crystal & case & theory & remark & result \\
\hline
amorphous 1:1:2 indium-gallium-zinc oxide & Zn atom (neighbours O at 1.92, 1.96, 2.06 and 2.09 Å; nearest metal Zn at 2.95 Å; 2.49 Å from the defect) at interstitial H (charge +1; as a hydroxyl; nearest metals Zn at 2.4 Å, Zn at 2.4 Å, Zn at 2.5 Å, In at 2.7 Å and Zn at 2.8 Å) & HSE06 on r2SCAN geometries & such values missed their lab check; a learned potential made the glass; includes a lasting rearrangement of the glass & ⁶⁷Zn C_Q -21.9 MHz; quadrupolar asymmetry parameter η$_{Q}$ 0.65 \\
amorphous GaZnO_x (Ga/Zn = 1/5) & Zn atom (bonded to 4 O at 1.92 to 2.07 Å) (the lower in coupling of 2 such), pristine, quenched model 5 & LAK on r2SCAN geometries & such values missed their lab check; a learned potential made the glass & ⁶⁷Zn C_Q 17.3 MHz \\